Simulation summary

r²SCAN predicts that an O atom (neighbours Ga at 1.84 Å (which has 4 O), In at 2.18 Å (6 O), In at 2.20 Å (5 O); 2.19 Å from the defect) at an O vacancy (charge +2; the missing O was bonded to 2 In and 1 Ga; nearest metals In at 2.0 Å, In at 2.1 Å, Ga at 2.4 Å, In at 2.9 Å and Ga at 3.4 Å) in amorphous In-Ga oxide (In:Ga = 2:1) (remark: such values missed their lab check; a learned potential made the glass; includes a lasting rearrangement of the glass) has a quadrupole coupling C_Q of ¹⁷O of 5.19 MHz and a field-gradient asymmetry η of 0.15. rev-vdW-DF2 gives the reaction HCl* → Cl* + H* on Si-terminated Mo₃Si(110) precovered with 8.9 Cl per nm² (1.35 nm² of surface per periodic cell) (remark: the layer rearranges into a higher form than its reference, and a lower one may exist) a Cl-H distance in the transition state (breaking bond) of 1.50 Å, a magnitude of the transition state's imaginary frequency (rigid slab) of 584 cm-1, a net Bader charge on the adsorbate in the transition state of -0.26 e and a zero-point correction to the forward barrier of -0.08 eV. DD-RSH-CAM predicts that a P atom occupying a Se lattice site in magnesium zinc selenide (MgZn₇Se₈) in F4̄3m, #216 (ordered-alloy host, Wyckoff position 16e, coordinated by 3 Zn and 1 Mg (mean bond length 2.47 Å)) has a distance from the P atom to its nearest neighbour, Zn (charge +1) of 2.36 Å, a displacement of the P atom from the lattice site (charge +1) of 0.81 Å, a distance from the P atom to its nearest neighbour, Zn (charge 0) of 2.35 Å, a displacement of the P atom from the lattice site (charge 0) of 0.17 Å, a distance from the P atom to its nearest neighbour, Zn (charge -1) of 2.30 Å and a displacement of the P atom from the lattice site (charge -1) of 0.04 Å. HSE06 on r²SCAN geometries predicts that a Ga atom (bonded to 4 O; 3.96 Å from the defect) at an O vacancy holding two H (charge +2; as one H on metal and a hydroxyl; the missing O was bonded to 2 Ga and 1 Zn; nearest metals Ga at 1.8 Å, Ga at 2.1 Å, Zn at 2.5 Å, Ga at 2.9 Å and Ga at 3.1 Å) in amorphous Ga-Zn oxide (Ga:Zn = 5:1) (remark: such values missed their lab check; a learned potential made the glass) has a quadrupole coupling C_Q of ⁷¹Ga of 10.6 MHz. optB88-vdW//rev-vdW-DF2 gives TiI4 adsorbed on Al-terminated Al3Ti(110) precovered with 6.4 I per nm² (1.4 nm² cell) (remark: the same calculation in rev-vdW-DF2 missed its lab check on clean surfaces; the layer has a lower arrangement that the search missed; it binds differently on the clean surface) a change in adsorption energy from the clean surface (positive if weaker) of 1.64 eV. optB88-vdW//rev-vdW-DF2 predicts that H₂O adsorbed on CsCl-type RuSi(110), Ru/Si termination, Si precoverage 14.4 nm⁻² (0.97 nm² of surface per periodic cell) (remark: the same calculation in rev-vdW-DF2 missed its lab check on clean surfaces) has an adsorption energy (negative if bound) of -0.23 eV. r²SCAN+rVV10 gives the band of the symmetric Si-C stretch of CH3 bonded to Si (mixed with the symmetric Si-O stretch of O bonded to two Si; one mode per cell) at the reacting site before the step O-SiMe3* + InMe3 → O-InMe2* + SiMe4 (earlier: SiMe3(NMe2) binds at O-H and loses NMe2 as HNMe2) on alpha-cristobalite SiO₂ (101) surface carrying 4.9 × 10¹⁴ single silanols/cm² (cell covering 1.6 square nanometres) (remark: not checked against measurements; less sure, as it couples to atoms that were held) an infrared intensity (per cell, field normal to the surface) of 5.9 km/mol. RPBE//r²SCAN+rVV10 gives the reaction Al(C2H5)* + 2 F* → Al vacancy + AlF2(C2H5)(g) at a top Al atom (originally bonded to 5 F) on (112̄0) face of alpha-AlF₃ (simulation cell with a 1.39 nm² cross-section parallel to the surface) (remark: not checked against measurements) a desorption energy of the etch product of 1.93 eV. rev-vdW-DF2 predicts that the reaction AlHF* → AlH* + F* on Pt(111) (remark: this method missed its lab check; the saddle has no imaginary mode on a rigid slab) has an activation barrier from the adsorbed reactant of 1.57 eV. rev-vdW-DF2 gives the band of the Si-Cl stretch of Cl bonded to Si (mixed with the skeletal bend at Si bonded to three Cl and two O; one mode per cell) at the reacting site after the step O-H* + SiCl4 → O-SiCl3* + HCl on hydroxylated m-HfO₂(1̄11) with 2.3 terminal and 2.3 bridging OH groups per nm² (cell covering 1.3 square nanometres) (remark: the product may have lower forms) a mean length of the stretching bonds of 2.128 Å. harmonic transition-state theory on RPBE//rev-vdW-DF2 gives transfer of H from adsorbed Rh(Me-amd)(CO)₂ to the surface, giving Rh(CH₃NC(CH₃)NCH₂)(CO)₂* and H*, on Rh(111) carrying 10.2 Si per nm² (1.57 nm² cell, Me-amd: N,N'-dimethylacetamidinate) (remark: may be too fast, as any rise to the separated fragments isn't counted) a log10 of the reaction probability per collision from the gas (300 °C) of -4.0. r²SCAN ΔSCF on r²SCAN+rVV10 geometries predicts that a Ru atom (in O2Ru; bonded to 2 O, and to 3 W of the surface) of reacted RuO4 (split into O2Ru (on W) and 2 × O (on W)) on W(110) with half a monolayer of O adsorbed at three-fold hollows in a (2×1) pattern (coverage 0.88 × 10¹⁴ cm⁻²) (remark: its lab check passed, but had no case like this; its calibration, in a metal, may not carry over; other products may be lower; less sure for a transition metal in a compound) has a core-level Ru 3d5/2 binding energy (from the Fermi level, calibrated to one measured line) of 279.11 eV. G0W0@r²SCAN + r²SCAN+rVV10 relaxation energies gives a Ru atom occupying an Al lattice site in Al₄Sb₃As in P4̄3m, #215 (atomically ordered alloy) (remark: spin-orbit coupling matters here, and is left out; less sure for a partly filled d or f shell; not converged with the cell's size; not checked against measurements) a transition level above valence band (+1/0) of 0.67 eV and a transition level above valence band (0/-1) of 1.28 eV. HSE06//r²SCAN+rVV10 gives the reaction H2O(g) → O(surface) + H2(g) on diamond(111), with one H on each top C atom, after adsorbing 18.3 O per nm² (simulation cell with a 0.88 nm² cross-section parallel to the surface) (remark: r2SCAN+rVV10 missed its lab check on metals) a mean reaction energy (from zero up to this coverage) of 1.25 eV. HSE gives a Bi atom occupying a Sb lattice site in GaSb-I (atoms exchanged with reservoirs of the pure elements) (remark: an unsure finite-size correction; not checked against measurements) a formation energy with Fermi level in mid gap of 0.49 eV, a most stable charge with Fermi level in mid gap of 0.00 e and a formation energy with Fermi level at valence band top (charge 0) of 0.49 eV. vdW-DF2 gives atomic N adsorbed on bare Cu(110) (coverage 0.93 per nm²) (remark: the same calculation in r2SCAN+rVV10 missed its lab check) an adsorption energy (negative if bound) of -3.59 eV and an adsorption energy (against half a free N2 molecule) of 1.52 eV. r²SCAN ΔSCF gives an Ag atom occupying a Cd lattice site next to an In atom occupying a Cd lattice site in zinc-blende CdTe (charge 0, atom: In with 4 Te at 2.80 to 2.84 Å, part of the defect) (remark: such values missed their lab check, which had only other elements) a core-level In 3d binding-energy shift (relative to In on Cd's site at charge +1) of -0.32 eV, an initial-state part of the In 3d shift (relative to In on Cd's site at charge +1) of -0.31 eV and a final-state (screening) part of the In 3d shift (relative to In on Cd's site at charge +1) of -0.01 eV. HISS predicts that O_i in a-In-Ga-Zn-O (In:Ga:Zn = 5:1:3) (where the defect of charge 0 is a peroxide species, first O coordinated to Zn at 1.97 Å and In at 2.35 Å, second to In at 2.11 and 2.16 Å, E_F at the bottom of the conduction band, with respect to 1/2 O₂) (remark: a learned potential made the glass; not checked against measurements, and a related check on crystals missed; one site in one model) has a formation energy (charge -2) of -1.03 eV. harmonic transition-state theory on RPBE//rev-vdW-DF2 predicts that the reaction TiCp2* → Ti(Cp)* + (Cp)* on Si/Ti-terminated C54-TiSi2(131) (axes a < b < c) has a log10 of the backward rate constant in s⁻¹ (300 °C, per site at unit coverages) of 3.2. RPBE predicts that zinc cluster (n = 6) on a bare NiAl(110) substrate (unreacted adsorbed state) (remark: the same calculation in r2SCAN+rVV10 missed its lab check; a larger cell may hold a lower, longer shape) has an energy of the heaped or upright form less the flat-lying form of -0.06 eV. optB86b-vdW on r²SCAN geometries predicts that solute Pt atoms in intermetallic NbAl₃ in I4/mmm, #139 (Δμ_i ≤ 0 and vacancy E_f ≥ 0 as the only bounds on the rich limits, no limits from other compounds) (remark: the same calculation in r2SCAN missed its lab check) has an equilibrium activation energy of diffusion by Al vacancies, from its most stable site (Nb-rich) of 3.89 eV and an equilibrium activation energy of diffusion by Al vacancies, from its most stable site (Al-rich) of 5.13 eV. harmonic transition-state theory on RPBE//rev-vdW-DF2 predicts that the reaction Ir(CH2CHCHCH2)(Cp)* → Ir(CH2CHCHCH2)* + (Cp)* on Ir(211) precovered with 7.7 O per nm² (1.82 nm² of surface per periodic cell) (remark: the barrier may be too high, as the path starts above the reactants' lowest state; DFT didn't follow the whole path; may be too fast, as any rise to the separated fragments isn't counted; the reactant is unbound in this method, so this means little) has a log10 of the forward rate constant in s⁻¹ (200 °C) of -16.3, a log10 of the forward rate constant in s⁻¹ (300 °C) of -11.3 and a log10 of the forward rate constant in s⁻¹ (400 °C) of -7.8. HSE gives a Mo atom occupying an In lattice site next to a Si atom occupying an In lattice site in bixbyite In₂O₃ in Ia3̄, #206 (charge +2, spin 1, on the In site with 6 O at a mean 2.19 Å and the In site with 6 O at a mean 2.19 Å, about C1 symmetry, nucleus: In with 6 O at 2.13 to 2.29 Å, 3.34 Å from the atom with the most spin) a quadrupole coupling eQVzz/h of ¹¹⁵In of 115 MHz, a field-gradient asymmetry η of 0.87, a net spin on the atom (in its Voronoi cell) of 0.010 electrons, a net s spin on the atom (in its PAW sphere) of 0.008 electrons and a net p spin on the atom (in its PAW sphere) of 0.004 electrons. r²SCAN predicts that Sb diffusion via vacancies in vanadium aluminum carbide (V₂AlC) in P6₃/mmc, #194 (substituting for Al, as a complex with a vacant Al site) (remark: this method missed its lab check; diffusion in real samples may be far faster) has an activation energy of diffusion with equilibrium vacancies (against bulk Al) of 3.30 eV. optB88-vdW//rev-vdW-DF2 gives adsorbed HCHO → adsorbed HCO + adsorbed H on θ-CuAl₂(101) with Al/Cu termination (remark: not checked against measurements; the surface itself rearranges) a reaction energy (each species adsorbed separately) of 0.55 eV. r²SCAN predicts that an O vacancy with added F near the interface of amorphous La2O3 on amorphous SiO2 (3.1 Å into the amorphous La2O3 from interface 1) (remark: one site in one model; a lower structure may be missing; not checked against measurements) has a passivation reaction energy (negative if exothermic) exchanging atoms with F2 molecules (Fermi level at mid-gap of amorphous La2O3) of -5.16 eV and a passivation reaction energy (negative if exothermic) from HF, releasing 1/2 H2 (Fermi level at mid-gap of amorphous La2O3) of -2.34 eV. optB88-vdW//rev-vdW-DF2 gives SiFI₃* → SiI₃* + F* on Co/Si-terminated CoSi₂(110) (remark: the same calculation in rev-vdW-DF2 missed its lab check; the path may rise further; only an estimate, as no saddle converged; further bonds break past the saddle) an activation barrier from the adsorbed reactant of 0.00 eV and an energy of the transition state relative to the gas-phase reactant of -1.10 eV. rev-vdW-DF2 predicts that an ordered monolayer of the carboxylic acid C12H25NO2 (R-COOH → RCOO* + H*, R = 11-aminoundecyl, H* on a surface anion) on bare monoclinic WO₃(001) substrate (coverage 1.84 molecules nm⁻², 1 per surface cell) (remark: this kind of calculation missed its lab check; such tilts were far too large; protons moved, so the layer isn't quite the equation's product) has a tilt of the tails from the surface normal of 71 degrees. rev-vdW-DF2 predicts that Bi on B's site beside a vacancy of N in free-standing monolayer h-BN has a most stable charge with Fermi level in mid gap of 0.00 e. LAK on r²SCAN geometries gives an O atom (bonded to 2 Ga and 1 Zn at 1.81 to 1.96 Å) in amorphous In-Ga-Zn oxide (In:Ga:Zn = 3:2:1) (defect-free, quenched sample 7) (remark: such values missed their lab check; a learned potential made the glass) a quadrupole coupling C_Q of ¹⁷O of 5.20 MHz. r²SCAN predicts that C at a vacancy trap on the Al sublattice of intermetallic Ru₂Al₃ in I4/mmm, #139 (most favorable of the nonequivalent Al sites, C surrounded by 4 Ru and 1 Al atoms) has a shortest C-Ru distance of 2.05 Å, a shortest C-Al distance of 2.10 Å and a distance of C from the nearest ideal Al site (a vacated one) of 0.93 Å. rev-vdW-DF2 gives PH3 adsorbed on bare Ag(111) (coverage 0.87 per nm², intact) a shortest bond from adsorbate P to surface Ag of 2.51 Å.